PET-MAD-S 1.6 (machine-learned potential) gives a bromine substitutional on selenium (Br_Se) (site 5 of 8) in trigonal TaWMo2Se8 (P3m1) (substitution level 1/24) (remark: doubtful: it includes the strain energy of another functional's geometry) a ΔE_sub of -0.29 eV. GGA-PBE predicts that a lead substitutional on scandium (Pb_Sc) in a sheet of GeSc2Te4 (substitution level 1/8) (remark: doubtful) has a work function of 5.36 eV. GGA-PBE gives the (0001) surface of FeCo2 (P-3m1) (18.5 Å film) a γ_surf of 2.25 J/m^2. r²SCAN gives the (11-20) facet of rhombohedral CoAgAl4 (R-3m) (d_slab = 6.2 Å) a work function of 4.51 eV.